Calculated properties

r2SCAN on r2SCAN+rVV10 geometries gives 2H-MoTe2 (P63/mmc) with Nb on 12.5% of the Mo sites (1.6×10²¹ cm⁻³) (bulk layered crystal, periodic array of neutral dopants, at the undoped r2SCAN+rVV10 lattice, no spin-orbit coupling) (remark: not checked against measurements) an energy of the conduction valley at K relative to the band edge (undoped host) of 0.139 eV, a change on doping in the energy of the conduction valley at K relative to the band edge of 0.031 eV, a depth of the valence valley at K below the valence band edge (undoped host) of 0.071 eV and a change on doping in the depth of the valence valley at K below the valence band edge of -0.047 eV.